## a-InGaZnO4, O atom (bonded to 1 Ga and 2 Zn; 3.62 Å from the defect) at interstitial H (charge -1; as a hydroxyl; nearest metals In at 2.6 Å, Zn at 2.6 Å, Ga at 2.7 Å, Ga at 2.8 Å and In at 3.0 Å)
r2SCAN results
remark: such values missed their lab check; a learned potential made the glass; metals trap two of the electrons, and in HSE06 such forms are almost never as stable as charge +1; includes a lasting rearrangement of the glass; the sign means little, as η is near 1
quadrupole coupling C_Q of ¹⁷O: -3.34 MHz
field-gradient asymmetry η: 0.93